amorphous InGaZnO4 of low density (5.53 g/cm³), O atom (bonded to 2 Ga and 1 Zn; 3.10 Å from the defect) at an O vacancy holding one H (charge +1; as H on metal; the missing O was bonded to 3 In and 1 Ga; nearest metals Ga at 1.9 Å, In at 2.5 Å, In at 2.5 Å, In at 2.6 Å and Ga at 3.3 Å); r²SCAN (remark: not checked against measurements; a learned potential made the glass; without the cell's charged background, about 0.2 eV higher per unit of positive charge; with the core hole its sign may differ); O 1s binding energy shift in the initial-state approximation, relative to the O mean in the pristine film: 0.12 eV; initial-state O 1s core-level binding energy shift relative to the same atom in the defect-free structure: -0.04 eV